Computed values

Ba substituting for K in K2CuNiF6 [I4/mmm] (1 in 6) was studied in DFT-PBEsol, where its lattice constant a equals 5.684 Å, its c-axis length equals 8.123 Å, its average distance from the dopant site to its 12 nearest neighbors equals 2.802 Å and its lattice volume change on a per-atom basis equals 3.247 %. Within DFT (r2SCAN), HfPd4Pt2Zr [No. 123] is found to have a lattice constant a of 3.975 Å, a c-axis length of 4.044 Å, a crystal density of 14.11 g cm⁻³, a ⟨dNN⟩ of 2.805 Å, an average distance between Hf and its 12 nearest neighbours of 2.823 Å and an average distance between Zr and its 12 nearest neighbours of 2.831 Å. Within DFT (r2SCAN), Li2MgSe4Zr [No. 10] is found to have a lattice constant a of 6.675 Å, a unit-cell parameter b of 3.864 Å and a c-axis length of 6.741 Å. Aluminum substituting for platinum (Al_Pt) in AgPt2Y5 [No. 69] (substitution level 1/8) was studied in DFT-PBEsol, where its lattice constant a equals 11.01 Å, its unit-cell parameter b equals 11.02 Å, its c-axis length equals 12.97 Å, its average distance from the dopant site to its 9 nearest neighbors equals 2.997 Å and its lattice volume change on a per-atom basis equals 0.661 %. Zirconium substituting for copper (Zr_Cu) in chalcopyrite CuGaS2 (substitution level 1/8) was studied in DFT (r2SCAN), where its lattice constant a equals 5.389 Å, its c-axis length equals 10.65 Å, its average distance from the dopant site to its 4 nearest neighbors equals 2.478 Å and its lattice volume change on a per-atom basis equals 3.975 %. A substitutional titanium dopant (Ti_Si) in BC8 Si (substitution level 1/64) was studied in DFT (r2SCAN), where its lattice constant a equals 6.644 Å, its average distance from the dopant site to its 4 nearest neighbors equals 2.532 Å and its lattice volume change on a per-atom basis equals -0.116 %. Within DFT (r2SCAN), titanium substituting for zirconium (Ti_Zr) (14-fold site) in AlNZr3 [No. 63] (substitution level 1/18) is found to have a lattice constant a of 3.358 Å, a unit-cell parameter b of 11.55 Å, a c-axis length of 8.927 Å, an average distance from the dopant site to its 2 nearest neighbors of 2.214 Å and a lattice volume change on a per-atom basis of -1.034 %. Within DFT (r2SCAN), GeNa2O4Zn [No. 7] is found to have a lattice constant a of 5.320 Å, a unit-cell parameter b of 5.578 Å and a c-axis length of 8.897 Å.